Simulation summary

- LuGdS3 (Cmcm, #63): r²SCAN shifted to the HSE06 gap calculated absorption onset relative to the band gap 1.13 eV, energy at which direct absorption first reaches 10 per micrometre 3.12 eV, absorption coefficient at 589 nm from direct transitions 0.042 per μm, maximum theoretical PV efficiency for a 0.5-micrometer-thick absorber (direct absorption only) 6.9 %
- UY3Tl4S8 (R-3m, #166): r²SCAN+rVV10 shifted to the HSE06 gap calculated absorption onset relative to the band gap 0.22 eV, energy at which direct absorption first reaches 10 per micrometre 1.69 eV, absorption coefficient at 589 nm from direct transitions 5.8 per μm, maximum theoretical PV efficiency for a 0.5-micrometer-thick absorber (direct absorption only) 26.2 %
- Ca2BiIrO6 (R-3): r²SCAN shifted to the HSE06 gap calculated absorption onset relative to the band gap 0.13 eV, energy at which direct absorption first reaches 10 per micrometre 1.33 eV, absorption coefficient at 589 nm from direct transitions 59 per μm, maximum theoretical PV efficiency for a 0.5-micrometer-thick absorber (direct absorption only) 29.1 %
- Rh2SeSBr2 (Cm, #8): r²SCAN+rVV10 shifted to the HSE06 gap calculated absorption onset relative to the band gap 0.27 eV, energy at which direct absorption first reaches 10 per micrometre 2.44 eV, absorption coefficient at 589 nm from direct transitions 2.0 per μm, maximum theoretical PV efficiency for a 0.5-micrometer-thick absorber (direct absorption only) 20.0 %
- IrYbF7 (P2_1, #4): r²SCAN shifted to the HSE06 gap calculated absorption onset relative to the band gap 0.00 eV, energy at which direct absorption first reaches 10 per micrometre 2.19 eV, absorption coefficient at 589 nm from direct transitions 0.00 per μm, maximum theoretical PV efficiency for a 0.5-micrometer-thick absorber (direct absorption only) 16.8 %
- TaAc2NaS6 (R-3, #148): r²SCAN+rVV10 shifted to the HSE06 gap calculated absorption onset relative to the band gap 0.25 eV, energy at which direct absorption first reaches 10 per micrometre 2.29 eV, absorption coefficient at 589 nm from direct transitions 0.80 per μm, maximum theoretical PV efficiency for a 0.5-micrometer-thick absorber (direct absorption only) 19.0 %
- PuTlS2 (R-3m, #166): r²SCAN+rVV10 shifted to the HSE06 gap calculated absorption onset relative to the band gap 0.64 eV, energy at which direct absorption first reaches 10 per micrometre 2.81 eV, absorption coefficient at 589 nm from direct transitions 0.00 per μm, maximum theoretical PV efficiency for a 0.5-micrometer-thick absorber (direct absorption only) 7.3 %
- ScCsPo2 (P6_3/mmc, #194): r²SCAN shifted to the HSE06 gap with spin–orbit coupling calculated absorption onset relative to the band gap 0.50 eV, energy at which direct absorption first reaches 10 per micrometre 1.53 eV, absorption coefficient at 589 nm from direct transitions 24 per μm, maximum theoretical PV efficiency for a 0.5-micrometer-thick absorber (direct absorption only) 11.9 %
- AuLi4I5 (R3m, #160): r²SCAN+rVV10 shifted to the HSE06 gap calculated absorption onset relative to the band gap 0.00 eV, energy at which direct absorption first reaches 10 per micrometre 4.35 eV, absorption coefficient at 589 nm from direct transitions 0.00 per μm, maximum theoretical PV efficiency for a 0.5-micrometer-thick absorber (direct absorption only) 18.7 %
- Np3CmO8 (R-3m, #166): r²SCAN shifted to the HSE06 gap calculated absorption onset relative to the band gap 0.06 eV, energy at which direct absorption first reaches 10 per micrometre 1.72 eV, absorption coefficient at 589 nm from direct transitions 30 per μm, maximum theoretical PV efficiency for a 0.5-micrometer-thick absorber (direct absorption only) 27.8 %
- TlAg3S2 (Pbcn): r²SCAN shifted to the HSE06 gap calculated absorption onset relative to the band gap 0.13 eV, energy at which direct absorption first reaches 10 per micrometre 2.29 eV, absorption coefficient at 589 nm from direct transitions 5.0 per μm, maximum theoretical PV efficiency for a 0.5-micrometer-thick absorber (direct absorption only) 26.6 %
- GdSbTe3 (R3m, #160): r²SCAN+rVV10 shifted to the HSE06 gap calculated absorption onset relative to the band gap 0.00 eV, energy at which direct absorption first reaches 10 per micrometre 1.37 eV, absorption coefficient at 589 nm from direct transitions 43 per μm, maximum theoretical PV efficiency for a 0.5-micrometer-thick absorber (direct absorption only) 32.8 %